Calculated properties

hexagonal Ti4C2SSe (P-6m2, hexagonal) | PET-OMat-S (machine-learned potential) | Voigt–Reuss–Hill shear modulus 121.4 GPa | E_Hill 293.7 GPa | elastic modulus C11 311.8 GPa | elastic modulus C12 83.38 GPa | elastic modulus C13 101.8 GPa | elastic modulus C33 322.1 GPa